Within optB88-vdW//r²SCAN+rVV10, (diisopropylamino)silane adsorbed on amorphous SiO2 with 4.1 OH per nm² (1.45 nm² cell) (remark: not checked against measurements; one patch of a glass that a learned potential made; the reference surface relaxed to a lower form; the slab has a lower form) is found to have a molecular adsorption energy (negative if bound) of -1.37 eV.